compound  theory  nearest surface Mo distance from adsorbate Si [angstrom]  nearest surface Mo distance from adsorbate H [angstrom]  nearest surface Mo distance from adsorbate F [angstrom]  maximum F-Si bond length within the adsorbate [angstrom]  silicon–hydrogen bond length in the adsorbate [angstrom]
SiHF2 adsorbed on Mo(110)  rev-vdW-DF2  2.51  1.87  2.52  1.67  1.68